First-principles data

Crystal	Space group	Method	Result	measured
orthorhombic potassium cadmium trifluoride	Pnma	r²SCAN	mass per unit volume 4.28 g/cc; energy above the convex hull of competing phases -19 meV atom⁻¹; E_coh 3.62 eV atom⁻¹	-
VCuSi2	P4/nmm	r²SCAN	mass per unit volume 5.66 g/cc; E_coh 4.80 eV atom⁻¹; DOS(EF) 0.18 per eV per atom	-
trigonal LaAgHgAs₂	P3m1	r2SCAN+rVV10	mass per unit volume 8.26 g/cc; E_coh 3.55 eV atom⁻¹	-
2H-silver iron oxide	P6₃/mmc	r2SCAN+U	mass per unit volume 6.50 g/cc; energy above the convex hull of competing phases -29 meV atom⁻¹	AgFeO2 (delafossite, R-3m): density 6.39 g/cm³ (single crystal, Berman balance in toluene)